Computed values

Compound; Space group; System; Theory; Remark; Result
gaseous ZrCp2Me; -; name: bis(cyclopentadienyl)(methyl)zirconium; binary-encounter-Bethe (BEB) theory on G0W0 levels//ωB97X-D3(BJ); not checked against measurements; "electron-impact TICS at 8 eV 0.577 Å²; electron-impact TICS at 10 eV 1.99 Å²; electron-impact TICS at 12 eV 4.11 Å²; electron-impact TICS at 15 eV 8.17 Å²; electron-impact TICS at 20 eV 15.3 Å²; electron-impact TICS at 30 eV 25.3 Å²"
F at the coincidence interface of Al(111) with Ti-terminated TiN(111); -; substituting on the most compressed Al site, one solute atom per 0.90 nm², matched at 13:12 surface cells, rotated by 16.1°, TiN strained by -1.7% and -1.7%; DFT (r2SCAN); "not checked against measurements; an idealized interface, with no sites tried inside the TiN; the solute relaxes over 1 Å off that site"; segregation energy from its most stable form, off the lattice sites beside an empty Al site, in bulk Al (negative if bound) -0.30 eV
vacant O site near the boundary between SiO2 and GaN(1-100); -; a-SiO2 side, 4.5 Å from interface 1, site with 2 Si nearest neighbors; TASK; "one site in one model; shallow levels aren't counted"; "equilibrium trap charge state with the Fermi level at Ev of GaN 2 e; stable charge state at the CBM of GaN 0.00 e"
SnO2 (P42/mnm) with I on 3.12% of the O sites (1.7×10²¹ cm⁻³); -; periodic array of neutral dopants, at the undoped r2SCAN lattice, site symmetry m, no spin-orbit coupling; HSE06 on r2SCAN geometries; "not checked against measurements; the host is distorted throughout the cell; another form is close in energy, and other methods may prefer it"; "doping-induced shift of the lowest sublevel of the split valence band edge -0.201 eV; share of the valence-band-edge spectral weight in the lowest split level 72 %; doping-induced shift of the second-lowest sublevel of the split valence band edge 0.550 eV; VBM spectral weight (second split component from the bottom) 8 %"
SiH2I adsorbate on Si-terminated NbSi2(10-12) bearing 9.1 Cl atoms nm⁻²; -; cell cross-section 1.53 nm^2; rev-vdW-DF2; "the surface itself rearranges; the layer rearranges into a higher form than its reference, and a lower one may exist; the layer has a lower arrangement that the search missed; the search may have missed a lower arrangement of the layer; may include a further rebuilding of the surface"; "net Bader charge of the adsorbate 0.05 e; work function shift upon adsorption 0.07 eV; top harmonic vibrational frequency of the adsorbed species 2200 cm⁻¹"
dangling bond of N3≡Ga• type near the SiO2 interface with both polar faces of Al0.25Ga0.75N; -; 0.6 Å into the Al0.25Ga0.75N from interface 1, the metal face, (0001), of Al0.25Ga0.75N against SiO2, total charge 0, reaction: among the atoms of Ga• + H2S, a step that breaks Ga-O and S-H and forms Al-S, Ga-O and O-H; HISS + transition-state theory with a kT/h prefactor; "one path at one site in one model; a more direct path may be much lower; more than one step, with one saddle converged; not checked against measurements"; "log10 of the ZPE-corrected forward rate constant in s⁻¹ at 125 °C -3.1; log10 of the ZPE-corrected forward rate constant in s⁻¹ at 400 °C 3.6; decadic logarithm of the ZPVE-corrected rate constant of the reverse reaction in s⁻¹ at 125 °C -3.3; decadic logarithm of the ZPVE-corrected rate constant of the reverse reaction in s⁻¹ at 400 °C 3.6"
a-InZnO (In:Zn = 1:3); -; "Zn atom (bonded to 4 O; 3.43 Å from the defect) at an O vacancy with one H 3.7 Å away (charge -1; as H on metal; the missing O was bonded to 4 Zn; the metals nearest to the vacant site are Zn at 1.3 Å, Zn at 1.7 Å, Zn at 1.7 Å, Zn at 2.8 Å and In at 3.3 Å)"; LAK on r2SCAN geometries; "such values missed their lab check; a learned potential made the glass; it may ionize in a larger cell; metals trap two of the electrons, and in HSE06 such forms are almost never as stable as charge +1; includes a lasting rearrangement of the glass"; ⁶⁷Zn NQCC (C_Q) 27.3 MHz
excess oxygen atom in a-Ni50Ta50; -; average over structural realizations; r2SCAN on a learned potential's geometries; "a learned potential made the glass; too high, as those sites weren't relaxed in DFT"; median relative energy of the remaining sites above the ground-state site 1.84 eV
wet chemical oxidation of the Ge-Si bond in SiGe (cluster model GeH(OH)2-SiH3) by ClO⁻ in water; -; 3 extra explicit H2O, [etchant] = 1 M, multistep oxidation pathway; ωB97M-V/SMD//B3LYP-D4; "this method missed its lab check; only the oxidant's O transfer was searched, and its Cl transfer may be much faster; ωB97M-V's barriers for Ge and SiGe are far above those from measured etch rates"; "gas-phase electronic energy term in the Gibbs free energy barrier ΔG‡ at 25 °C -95.5 kJ mol⁻¹; continuum solvation term of the activation Gibbs energy ΔG‡ at 25 °C 69.1 kJ mol⁻¹; ZPE correction to the activation free energy at 25 °C 16.4 kJ mol⁻¹; thermal enthalpy term ΔH‡_therm of the Gibbs energy of activation at 25 °C -5.4 kJ mol⁻¹; −TΔS‡ at 25 °C 65.8 kJ mol⁻¹"
Mo(C6H6)2/SiH3N(CH3)2 thermal ALD of Mo5Si3 (Mo(C6H6)2 dosed first) on Si-terminated Mo5Si3(110); -; doses: 10 Pa for 2 s then 100 Pa for 10 s, with 5 s purges; a mean-field microkinetic model on optB88-vdW//rev-vdW-DF2 (worse than guessing on published processes); "this model missed its lab check; the model has no sink for the precursor's carbon, so any that stays limits growth; no growth of Mo5Si3, with solid SiC favoured; that may be false, as this functional puts deposition too far uphill; the lack of growth may be false, as a ligand can't leave in the model"; "net Mo loading per cycle at T = 300 °C 0.00 atoms/nm²; net Si loading per cycle at T = 300 °C 0.00 atoms/nm²"
β-Si3N4(0001) with 6.0 F and 6.0 NH per nm²; -; ligand transfer F* + Si(CH3)3(NMe2) → NMe2* + SiF(CH3)3, which hands NMe2 to a top Si atom (originally bonded to 3 N and 1 F), 1.50 nm² cell; ωB97M-V//r2SCAN+rVV10 with a CCSD(T) cluster correction; not checked against measurements; "energy of adsorption before the reaction step (negative if bound) -0.56 eV; ΔE_rxn (separated reactants → separated products) -0.17 eV; ΔE from separated reactants to adsorbed products, prior to desorption -0.72 eV; product desorption energy 0.55 eV"
encounter complex in the gas-phase protolytic reaction of TaCl5 with CH3SH yielding Ta(CH3S)Cl4 and HCl; -; singlet spin state; PW6B95-D3(BJ)//ωB97X-D3(BJ); not checked against measurements; enthalpy relative to the separated reactants at 298 K -74.2 kJ mol⁻¹
a free-standing (0001) film of 10 cation layers cut from wurtzite (P63mc) ZnO; -; 2×2 cell, with 2 × (OH⁻ added on the positive face and H⁺ added on the negative face) per 36 Å² cell; LDA on r2SCAN+rVV10 geometries; "not checked against measurements; sensitive to the arrangement of H"; vacuum level difference between the polar faces (positive minus negative) -0.09 eV
diamond(111) bearing one H atom on each of its top C atoms; -; etch step (*C)3CH + HCl(g) → (*C)3CCl + H2(g) (HCl replacing H), supercell cross-section 0.88 nm²; transition-state theory on r2SCAN+rVV10; "this method missed its lab check on barriers; the saddle may be that of another motion"; "log₁₀ of the barrier-crossing rate (s⁻¹ per free site) from the gas phase at 25 °C and 1 Torr -38.7; log₁₀ of the barrier-crossing rate (s⁻¹ per free site) from the gas phase at 250 °C and 1 Torr -20.0; log₁₀ of the barrier-crossing rate (s⁻¹ per free site) from the gas phase at 600 °C and 1 Torr -9.8; log10 of the rate constant in s⁻¹ for reaction from the adsorbed state at 25 °C -32.9; log10 of the rate constant in s⁻¹ for reaction from the adsorbed state at 250 °C -13.5"
a Ga dangling bond (backed by three N) with added NH2 near the interface of HfO2 on GaN(0001); -; 0.7 Å into the GaN from interface 1, the Ga face, (0001), of GaN against HfO2; hybrid DFT (HSE06); "one site in one model; a lower structure may be missing; the passivant also bonds to other atoms; its depth differs with its charge; this method missed its lab check"; +2/0 trap level above the GaN valence band edge 0.81 eV
amorphous In-Ga-Zn-O (In:Ga:Zn = 2:3:1); -; "O atom (bonded to 1 In, 1 Ga and 1 Zn; 2.18 Å from the defect) at interstitial H (charge +1; as a hydroxyl; nearest metals Zn at 2.5 Å, In at 2.7 Å, Zn at 2.7 Å, In at 2.8 Å and Ga at 3.1 Å)"; DFT (r2SCAN); "such values missed their lab check; a learned potential made the glass; includes a lasting rearrangement of the glass"; "C_Q (e²qQ/h) of ¹⁷O 5.47 MHz; EFG asymmetry parameter η 0.44"
the reaction SiH3CH3* → CH3* + SiH3* on Co/Si-terminated CoSi(100) precovered with 1.9 (Cp) per nm²; -; 1.56 nm² cell; r2SCAN+rVV10//rev-vdW-DF2; "not checked against measurements; it may split as it lands; the slab's lower magnetic state isn't used"; reaction energy at infinite separation of the adsorbed species -0.19 eV
alpha-quartz SiO2; P3221; C on Si's site next to interstitial K, charge 0, spin 1/2, about C1 symmetry, nucleus: O with 1 C at 1.31 Å and 1 Si at 1.62 Å, 1.31 Å from the atom with the most spin; r2SCAN on HSE06 geometries; -; "¹⁷O nuclear quadrupole coupling e²Qq/h -9.89 MHz; local spin population from Voronoi analysis 0.085 electrons"
bare Ta(110); -; "C atom (in C5H5Ru; bonded to H, 2 C and Ru; one of 5 alike) of the adsorbed product of the step RuCp2 → Ru(C5H5)* + C5H5*, coverage 0.81 per nm²"; r2SCAN ΔSCF on r2SCAN+rVV10 geometries; "its lab check passed, but had no case like this; the product may have lower forms"; C 1s binding energy (referenced to the Fermi level, calibrated to one measured line) 284.25 eV
Al(C2H5)I2 at Al-terminated ZrAl3(110) (D0₂₃ phase); -; -; RPBE//rev-vdW-DF2; "the same calculation in rev-vdW-DF2 missed its lab check; some starts fell apart, so it may be short-lived"; "adsorption energy E_ads (negative = bound) -1.11 eV; formation energy relative to Al(s), CH4(g), HI(g) and H2(g) -1.43 eV"
HCOOH on the COD-covered Ru(0001) surface (1.3 COD nm⁻²); -; 1.59 nm² cell, cod: 1,5-cyclooctadiene; r2SCAN+rVV10//rev-vdW-DF2; the same calculation in rev-vdW-DF2 missed its lab check on clean surfaces; adsorption energy E_ads (negative = bound) -0.89 eV
gas-phase ligand exchange Co(Me-amd)2 + Zn(C2H5)2 → Co(Me-amd)(C2H5) + Zn(Me-amd)(C2H5); -; Me-amd: N,N'-dimethylacetamidinate; PBE0-D3(BJ)//ωB97X-D3(BJ); "not checked against measurements; a ground state's spin is unsure"; enthalpy change from reactants to products at 298 K 58.6 kJ mol⁻¹
HfZrO4; Pc, no. 7; defect pair of F substituting for O and La substituting for Hf, polar orthorhombic phase, Hf and Zr in alternate (001) planes, charge -1, spin 1/2, on the O site with 1 Hf and 2 Zr at a mean 2.11 Å, about C1 symmetry, nucleus: O with 2 Zr at 2.06 to 2.23 Å, 1 Hf at 2.15 Å and 1 La at 2.82 Å, 2.23 Å from the atom with the most spin; hybrid DFT (HSE06); -; "¹⁷O isotropic hyperfine coupling constant -4.40 MHz; electron–nuclear dipolar coupling constant T for ¹⁷O (A∥ = A_iso + 2T) -4.71 MHz; ¹⁷O nuclear quadrupole coupling e²Qq/h 1.28 MHz; EFG asymmetry parameter η 0.61; local spin population from Voronoi analysis 0.060 electrons; s-projected spin magnetization within the atom's PAW sphere 0.001 electrons"
the aqueous cleavage of the In-O bond of InCl2(H2O)-OIn(OH)2(H2O) (a cluster model of In2O3) by H3PO4; -; 3 further explicit waters, etchant at 1 mol/L, a path on which the metal first binds the new group; r2SCAN-D4/SMD//B3LYP-D4; "this method missed its lab check; the metal has fewer neighbors than in many solids, so may react far more easily than its film; the metal may hold too few waters; ωB97M-V's barriers on metals are below measured ones; forms with a further bridge, which can be much lower, were left out"; "ΔG‡ at 25 °C (maximum rise in G from the reactants or any prior minimum) 31.5 kJ mol⁻¹; decadic logarithm of the Eyring–Polanyi rate per bond in s⁻¹ at 25 °C with etchant at 1 mol dm⁻³ 7.3"